First-principles data

Task: estimate the DFT-LDA result for rhombohedral Sc4InN5 [R-3m, rhombohedral] (+1% uniaxial strain along [11-20], other dimensions held).
Answer: calculated smallest direct gap 1.267 eV